pre-reactive complex for the oxidative addition reaction Ru(CO)₃ + CH₃OH → RuH(CH₃O)(CO)₃ in the gas phase, calculated as a singlet | PBE0-D3(BJ)//ωB97X-D3(BJ) (remark: not checked against measurements) | relative enthalpy ΔH at 298 K (isolated reactants taken as zero) -105.4 kJ mol⁻¹
pre-reactive complex for the oxidative addition reaction Co(CH₂CHCH₂)(CO)₂ + NH₃ → CoH(CH₂CHCH₂)(NH₂)(CO)₂ in the gas phase, calculated as a singlet | PBE0-D3(BJ)//ωB97X-D3(BJ) (remark: not checked against measurements) | relative enthalpy ΔH at 298 K (isolated reactants taken as zero) -36.5 kJ mol⁻¹
reactant adduct in the vapor-phase ligand-exchange step MoOCl₃ + AlI₃ → MoOCl₂I + AlClI₂, 2S+1 = 2 | r2SCAN-D4//ωB97X-D3(BJ) (remark: not checked against measurements) | relative enthalpy ΔH at 298 K (isolated reactants taken as zero) -97.6 kJ mol⁻¹
gas-phase adduct of NbBr₅ with SiH₃N(CH₃)₂ preceding ligand exchange to Nb(N(CH₃)₂)Br₄ and SiH₃Br, calculated as a singlet | PW6B95-D3(BJ)//ωB97X-D3(BJ) (remark: not checked against measurements) | relative enthalpy ΔH at 298 K (isolated reactants taken as zero) -67.8 kJ mol⁻¹
the product complex of the gas-phase ligand exchange MoCl5 + AlH(CH3)2 → MoHCl4 + Al(CH3)2Cl, doublet | PW6B95-D3(BJ)//ωB97X-D3(BJ) (remark: not checked against measurements) | relative enthalpy ΔH at 298 K (isolated reactants taken as zero) -196.1 kJ mol⁻¹
product complex of the gas-phase silylation Ru(EtCp)(dmpd) + SiH4 → Ru(SiH3)(dmpd) + EtCpH, singlet; EtCpH: 1-ethylcyclopentadiene, dmpd: 2,4-dimethylpentadienyl | PBE0-D3(BJ)//ωB97X-D3(BJ) (remark: not checked against measurements) | relative enthalpy ΔH at 298 K (isolated reactants taken as zero) -5.8 kJ mol⁻¹
ZnHCl···AlH₂Cl product complex formed by gas-phase ligand exchange between ZnCl₂ and AlH₃, calculated as a singlet | ωB97M-V//ωB97X-D3(BJ) (remark: not checked against measurements) | relative enthalpy ΔH at 298 K (isolated reactants taken as zero) -163.3 kJ mol⁻¹
the product complex of the gas-phase silylation Ni(CH2CHCH2)Cp + SiH4 → Ni(CH2CHCH2)(SiH3) + CpH, singlet | PW6B95-D3(BJ)//ωB97X-D3(BJ) (remark: not checked against measurements) | relative enthalpy ΔH at 298 K (isolated reactants taken as zero) 29.6 kJ mol⁻¹
RhCl(CO)₂···SiH₃ pre-reaction complex for gas-phase abstraction leading to Rh(CO)₂ + SiH₃Cl, 2S+1 = 2 | PW6B95-D3(BJ)//ωB97X-D3(BJ) (remark: not checked against measurements) | relative enthalpy ΔH at 298 K (isolated reactants taken as zero) -169.9 kJ mol⁻¹
the reactant complex of the gas-phase reaction MoO2Br2 + SiH(NH2)3 → MoH(O)(OSi(NH2)3)Br2, singlet; second reactant: a molecular model of a hydride on nitride; surface modeled: silicon nitride | PW6B95-D3(BJ)//ωB97X-D3(BJ) (remark: not checked against measurements) | relative enthalpy ΔH at 298 K (isolated reactants taken as zero) -63.4 kJ mol⁻¹
intermediate in the gas-phase exchange of ligands between MoI₄ and AlH₃ to give MoHI₃ and AlH₂I, triplet, with both the old and the new bonds, off the path | PBE0-D3(BJ)//ωB97X-D3(BJ) (remark: not checked against measurements) | relative enthalpy ΔH at 298 K (isolated reactants taken as zero) -114.3 kJ mol⁻¹
the reactant complex of the gas-phase reaction HfCpCl3 + Si(NH2)4 → Hf(NH2)CpCl2 + SiCl(NH2)3, singlet; second reactant: a molecular model of an amino group; surface modeled: silicon nitride | r2SCAN-D4//ωB97X-D3(BJ) (remark: not checked against measurements) | relative enthalpy ΔH at 298 K (isolated reactants taken as zero) -115.9 kJ mol⁻¹
product complex of the gas-phase silylation Ru(EtCp)(dmpd) + SiH4 → Ru(EtCp)(SiH3) + Hdmpd, singlet; Hdmpd: 2,4-dimethyl-1,3-pentadiene, dmpd: 2,4-dimethylpentadienyl | PBE0-D3(BJ)//ωB97X-D3(BJ) (remark: not checked against measurements) | relative enthalpy ΔH at 298 K (isolated reactants taken as zero) -76.7 kJ mol⁻¹
reactant adduct in the vapor-phase ligand-exchange step InF₃ + Si₂H₆ → InHF₂ + SiH₃SiH₂F, calculated as a singlet | PW6B95-D3(BJ)//ωB97X-D3(BJ) (remark: not checked against measurements) | relative enthalpy ΔH at 298 K (isolated reactants taken as zero) -40.9 kJ mol⁻¹
TaClI₄···AlCl₂I product complex formed by gas-phase ligand exchange between TaI₅ and AlCl₃, calculated as a singlet | r2SCAN-D4//ωB97X-D3(BJ) (remark: not checked against measurements) | relative enthalpy ΔH at 298 K (isolated reactants taken as zero) -90.1 kJ mol⁻¹
reactant complex of the gas-phase ligand exchange Cu(Me-amd) + SiH3N(CH3)2 → Cu(N(CH3)2) + SiH3N(C(CH3)(NCH3))(CH3), singlet; Me-amd: N,N'-dimethylacetamidinate | PW6B95-D3(BJ)//ωB97X-D3(BJ) (remark: not checked against measurements) | relative enthalpy ΔH at 298 K (isolated reactants taken as zero) -110.8 kJ mol⁻¹
the product complex of the gas-phase abstraction MoCl5 + SiCl3 → MoCl4 + SiCl4, triplet | PBE0-D3(BJ)//ωB97X-D3(BJ) (remark: not checked against measurements) | relative enthalpy ΔH at 298 K (isolated reactants taken as zero) -275.3 kJ mol⁻¹
intermediate of the gas-phase ligand exchange Pt(acac)2 + Si2H6 → PtH(acac) + CH3C(O)CHC(CH3)OSiH2SiH3, singlet, whose only reacting bonds are the old Pt-O and the new Pt-H; acac: acetylacetonate | r2SCAN-D4//ωB97X-D3(BJ) (remark: not checked against measurements) | relative enthalpy ΔH at 298 K (isolated reactants taken as zero) -64.7 kJ mol⁻¹
the reactant complex of the gas-phase abstraction MoBr4 + SiH3 → MoBr3 + SiH3Br, quartet | PW6B95-D3(BJ)//ωB97X-D3(BJ) (remark: not checked against measurements) | relative enthalpy ΔH at 298 K (isolated reactants taken as zero) -74.9 kJ mol⁻¹
the reactant complex of the gas-phase abstraction Pt(CH3)2(cod) + H → Pt(cyclo[CH2CH2CHCHCH2CHCHCH])(CH3)2 + H2, doublet; cod: 1,5-cyclooctadiene | ωB97M-V//ωB97X-D3(BJ) (remark: not checked against measurements) | relative enthalpy ΔH at 298 K (isolated reactants taken as zero) -92.7 kJ mol⁻¹
the reactant complex of the gas-phase reaction WCl5 + Si(O)(OSiH3)2 → W(OSiCl(OSiH3)2)Cl4, doublet; second reactant: a molecular model of a silanone, which is an Si=O; surface modeled: silica | PBE0-D3(BJ)//ωB97X-D3(BJ) (remark: not checked against measurements; strong spin-orbit coupling is left out) | relative enthalpy ΔH at 298 K (isolated reactants taken as zero) -67.2 kJ mol⁻¹
intermediate of the gas-phase ligand exchange Pt(MeCp)(CH3)3 + Al(CH3)3 → Pt(CH3)4 + Al(MeCp)(CH3)2, 2S+1 = 1, both reactant-side and product-side bonds present | r2SCAN-D4//ωB97X-D3(BJ) (remark: not checked against measurements) | relative enthalpy ΔH at 298 K (isolated reactants taken as zero) -31.9 kJ mol⁻¹
reactant adduct in the vapor-phase ligand-exchange step Rh(CH₂CHCH₂)₃ + AlI₃ → Rh(CH₂CHCH₂)₂I + Al(CH₂CHCH₂)I₂, calculated as a singlet | ωB97M-V//ωB97X-D3(BJ) (remark: not checked against measurements) | relative enthalpy ΔH at 298 K (isolated reactants taken as zero) -72.0 kJ mol⁻¹
the reactant complex of the gas-phase insertion HfCl4 + SiCl2 → Hf(SiCl3)Cl3, singlet | r2SCAN-D4//ωB97X-D3(BJ) (remark: not checked against measurements) | relative enthalpy ΔH at 298 K (isolated reactants taken as zero) -64.6 kJ mol⁻¹